DFT-LDA run on NiCu3 (No. 47), (110) surface, 8.2 Å film (remark: doubtful) finished: DOS within ~0.2 eV of EF = 0.595 states/eV per atom